Crystal & System & Functional & Remark & Initial-state ⟨ΔE_B⟩ of Pt 4f referenced to the mean line inside the electrode [eV] & Lower end of the range of initial-state Pt 4f XPS shifts relative to the mean line within the electrode [eV] & Maximum initial-state ΔE_B(Pt 4f) relative to the mean E_B inside the electrode [eV] \\
\hline
monoclinic HfO2(010) between Pt(111) electrodes & model's 11 Pt atoms bonded to nine Pt and one Hf in the electrode in a stack & PBEsol on r²SCAN geometries & atoms' shifts narrowly missed their lab check; one small model of the interface & -0.31 & -0.52 & -0.19 \\